1. Cd2HgSe3 (Cc), +1.5% biaxial strain in the (001) plane, other dimensions held: hybrid DFT (HSE06) calculated band gap 0.8 eV